| Crystal | Theory | First-electron lattice relaxation energy E_rel [eV] | Optical trap energy of the first electron [eV] | BE [eV] |
|---|---|---|---|---|
| threefold vacancy beside Sc in polar HfO2 at Δμ(O) = −3.8 eV | r2SCAN (Freysoldt) | 1.00 | 2.86 | 0.860 |